First-principles data

According to LAK on r2SCAN geometries, a Zn atom (bonded to 3 O; to 4 O without the defect; 2.71 Å from the defect) at an O vacancy (charge +2; the missing O was bonded to 1 Ga and 3 Zn; nearest metals Ga at 2.0 Å, Zn at 2.1 Å, Zn at 2.6 Å, Zn at 2.7 Å and Ga at 3.2 Å) in amorphous Ga-Zn oxide (Ga:Zn = 1:5) (remark: such values missed their lab check; a learned potential made the glass) has a quadrupole coupling C_Q of ⁶⁷Zn of 47.1 MHz.